First-principles data

r2SCAN meta-GGA run on tetragonal V-Fe-Ni compound V₅FeNi₂ [P4̄m2, no. 115] finished: E_form = -0.1 eV atom⁻¹
r2SCAN+rVV10 run on monoclinic CTeO₅ [C2/c, no. 15] finished: E_form = -1.0 eV atom⁻¹
r2SCAN+rVV10 run on tetragonal neodymium palladium hydride (NdPd₃H₄) [P4̄n2, no. 118] finished: E_form = -0.4 eV atom⁻¹
r2SCAN meta-GGA run on Sr5GeP2 [P21/c] finished: E_form = -1.0 eV atom⁻¹
r2SCAN+rVV10 run on triclinic holmium gallium bromide (HoGaBr₆) [P1̄, no. 2], no spin finished: E_form = -1.5 eV atom⁻¹
r2SCAN meta-GGA run on monoclinic Ga₂SiO₅ [Cc, no. 9], no spin finished: E_form = -2.4 eV atom⁻¹
r2SCAN meta-GGA run on hexagonal zirconium boride (Zr₅B₄) [P6̄m2, no. 187] finished: E_form = -0.7 eV atom⁻¹
r2SCAN+U run on SrCu2Ni2F12 [Pn-3] finished: E_form = -2.3 eV atom⁻¹
DFT (PBEsol) run on rhombohedral bismuth telluride [R3̄m, no. 166] finished: E_form = -0.2 eV atom⁻¹ [measured: formation enthalpy -77.4 kJ/mol (298 K)]
r2SCAN meta-GGA run on Hf5C2 [Cm] finished: E_form = -0.7 eV atom⁻¹
r2SCAN+U run on K₂V₃O₈ fresnoite finished: E_form = -2.5 eV atom⁻¹
r2SCAN+rVV10 run on YBiIrSe5 [P21/m] finished: E_form = -0.9 eV atom⁻¹